First-principles data

r2SCAN+rVV10 run on one V atom on a substrate-free 1T-ZrS2 single layer with an isolated S vacancy in the upper atomic plane of S, where it lands from above (remark: the spin state depends on the k-mesh) finished: Hirshfeld magnetic moment of V = 2.73 Bohr magnetons, total spin moment M_tot = 1 Bohr magnetons
r2SCAN+rVV10 run on single V atom on freestanding graphene containing a V6 pore (one missing hexagon), where it lands (remark: the spin state depends on the k-mesh) finished: Hirshfeld magnetic moment of V = 2.31 Bohr magnetons, total spin moment M_tot = 1.98 Bohr magnetons
r2SCAN+rVV10 run on lone vanadium atom on a free-standing one-layer 1T-HfSe2 membrane with two Se vacancies, one in each face and as near each other as possible, at its deepest site (remark: the spin state depends on the k-mesh) finished: Hirshfeld magnetic moment of V = 3.23 Bohr magnetons, total spin moment M_tot = 3 Bohr magnetons
r2SCAN+rVV10 run on one V atom on a substrate-free 1T-HfS2 single layer with an isolated S vacancy in the upper atomic plane of S, where it lands from above (remark: the spin state depends on the k-mesh) finished: Hirshfeld magnetic moment of V = 2.66 Bohr magnetons, total spin moment M_tot = 1 Bohr magnetons